Calculated properties

crystal & symmetry & system & method & result \\
\hline
LaYPtCu & Amm2 & using the LaYPtPd cell parameters & r2SCAN+SOC & density of states within about 0.2 eV of the Fermi level 0.740 states/eV per atom; mean Fermi velocity 3.906 10⁵ m/s \\
In$_3$Al$_3$NP$_5$ & P3m1 & - & GGA-PBEsol & bulk modulus 82 GPa \\